Calculated properties

Compound, Space group, System, Theory, Cell parameter a [angstrom], "⟨d_NN⟩ (dopant site, 6-fold coordination) [angstrom]", Relative change in volume per atom [%]
cubic MgO (magnesia), Fm3̄m, "bismuth-on-magnesium substitution, 12.5% Bi doping", PBEsol, 4.412, 2.363, 15.14